{"formula": "substrate-free HfO2 film with a thickness of 6 cation layers, cut parallel to the (010) plane of the polar Pca21 crystal", "case": "polar axis c, 2×1 cell, bare, doped with 2 Al for Hf and 1 O vacancy per 53 Å² cell, dopants in the outermost cation layer at the face with the higher vacuum level before doping", "xc": "PBEsol on r2SCAN+rVV10 geometries", "remark": "the same calculation in r2SCAN+rVV10 missed its lab check; the doped film is only metastable with the dopants in the middle", "E(Al in the given layer) − E(Al at the film center) [eV per Al]": -0.391}